Calculated properties

Q: What does r2SCAN+rVV10 give for In(CH3)3/Al(111) (clean surface) (intact molecule, surface coverage 0.91 nm^-2) (remark: at best metastable, as a reacted form is lower in r2SCAN+rVV10)?
A: The deformation energy of the surface is 0.00 eV, the E(adsorbate in adsorbed geometry) − E(relaxed free adsorbate) is 0.32 eV, the interaction term of the adsorption energy, with adsorbate and surface in their deformed geometries is -1.08 eV and the nonlocal dispersion component of E_ads is -0.36 eV.

Q: What does r2SCAN+rVV10 give for the polar o-phase of ZrO₂ (space group Pca2_1) doped with Nb at 12.5% of cation sites and charge-balanced by vacancies on 3.12% of cation sites (zero stress, one Zr₂₇Nb₄O₆₄ special quasirandom structure (SQS)) (remark: not checked against measurements)?
A: The VRH bulk modulus is 171 GPa and the shear modulus (Voigt–Reuss–Hill average) is 97 GPa.

Q: What does r2SCAN meta-GGA give for Heusler Au₂ScAl (r2SCAN-relaxed structure)?
A: The resistivity–mean free path product, constant-λ approximation is 10.4 ×10⁻¹⁶ Ω m².

Task: estimate the HSE06 ΔSCF on r2SCAN geometries result for titanium replacing silicon in beta-Si₃N₄ (charge 0, atom: N with 3 Si at 1.75 Å, 3.0 Å from the defect) (remark: such values missed their lab check).
Answer: ΔEB(N 1s) relative to the same site in the perfect lattice 0.17 eV and N 1s core-level shift with respect to the site-averaged pristine bulk value 0.27 eV

Q: What does scalar-relativistic r2SCAN give for an isolated S⁰–Sc⁰ atom pair (vs. Ecm, classical scattering on the repulsive part of V(r), lowest state found) (remark: not checked against measurements)?
A: The diffusion cross section at 100 eV is 3.27 Å², the diffusion cross section at 300 eV is 1.94 Å², the diffusion cross section at 1000 eV is 0.877 Å² and the diffusion cross section at 3000 eV is 0.384 Å².

Q: What does transition-state theory on HSE06-D3(BJ)//r2SCAN+rVV10 give for the reaction O-H* + Hf(NMe2)4 → O-Hf(NMe2)3* + HNMe2 (Hf(NMe2)4 = tetrakis(dimethylamido)hafnium) at a full inhibitor layer of acetylacetone (enol) (bound by Hacac + OH* → C5H7O2* + H2O; 3.3 per nm²), less one molecule per cell, on OH-terminated amorphous HfO₂ (6.7 OH nm⁻²) (1.19 nm² surface unit cell, gas-phase pressure of 10 Pa) (remark: not checked against measurements; a surface atom is drawn up, over an unknown barrier; an unconfirmed saddle; one patch of a glass that a learned potential made; with estimated vibrations)?
A: The kB T² d ln k/dT for the reaction from the adsorbed state at 250 °C is 1.44 eV, the lg(k/s⁻¹) for the reaction starting from the adsorbed state, 250 °C is -5.0, the log kb (base 10, backward reaction, s⁻¹) at 250 °C is 5.6 and the lg of the reactive collision probability at the surface at 250 °C is -17.3.

Q: What does scalar-relativistic r2SCAN give for an isolated Ca⁰–Pd⁰ atom pair (vs. Ecm, classical scattering on the repulsive part of V(r), lowest state found) (remark: not checked against measurements)?
A: The diffusion cross section at 100 eV is 3.85 Å², the diffusion cross section at 300 eV is 2.42 Å², the diffusion cross section at 1000 eV is 1.34 Å² and the diffusion cross section at 3000 eV is 0.673 Å².

Task: estimate the rev-vdW-DF2 result for the reaction CH2NCH* → CH2NC* + H* on N-terminated ε-TaN(10-11) (remark: the barrier may be too low, as DFT didn't follow the whole path).
Answer: C–H distance in the transition state, breaking bond 1.75 Å, magnitude of the imaginary frequency at the transition state in the rigid-slab approximation 554 cm⁻¹, net Bader charge of the adsorbate at the transition state -1.53 e and E_ZPE(TS) − E_ZPE(IS) -0.14 eV

Q: What does r2SCAN meta-GGA give for Heusler CuAuZn2 (Fm-3m) (r2SCAN structure) (remark: the lattice has imaginary phonons at 295 K in one or more functionals)?
A: The ballistic conductance per unit area across the (001) plane is 0.935 ×10¹⁵ S/m², the ballistic conductance per unit area across the (110) plane is 0.916 ×10¹⁵ S/m² and the ballistic conductance per unit area across the (111) plane is 0.953 ×10¹⁵ S/m².

Q: What does r2SCAN + T-matrix and Boltzmann transport give for tantalum replacing carbon in 4H-SiC (P6₃mc, hexagonal) (4H, C(k) site, q = +1, off-center Ta, no phonon-carrier scattering, orientational average) (remark: this method missed its lab check on dopants that give free carriers; the defect's scattering is probably a little low; rough, as it's largely extrapolated to long waves)?
A: The lattice thermal conductivity at 300 K for a defect concentration of 1 × 10²¹ cm⁻³ is 30.0 W/(m·K).

Task: estimate the r2SCAN+rVV10 result for polar orthorhombic (Pca21) ZrO₂ with Gd on 3.12% of the cation sites and F on 1.56% of the anion sites (zero external stress, single Zr₃₁GdO₆₃F SQS cell, concerted ferroelectric switching by O migration across the cation layers via Pbcm) (remark: not checked against measurements).
Answer: polarisation switching barrier 126.8 meV per formula unit, energy offset of the reversed-polarization state from the starting state, without dopant migration -0.1 meV per formula unit and ferroelectric polarization Ps along c, half of the total reversal 2P_s 65.4 μC/cm²

Q: What does ωB97M-V without VV10//ωB97X-D3(BJ) give for gaseous MoOCl(NEtMe) (name: chloro(ethylmethylamido)oxomolybdenum) (remark: not checked against measurements; a ground state's spin is unsure)?
A: The electronic contribution to the mean static polarizability is 15.8 Å3.